First-principles data

At the r2SCAN meta-GGA level, the (110) surface of Co2VAl [Fm-3m] shows a vacuum work function of 4.78 eV.